La2Rh (R-3m); MS2 (remark: doubtful: it includes the strain energy of another functional's geometry); energy of formation: -0.46 eV per atom
AuCuIn₂Te₄ (#82); r²SCAN+D3(BJ); volume: 31.2 Å³ per atom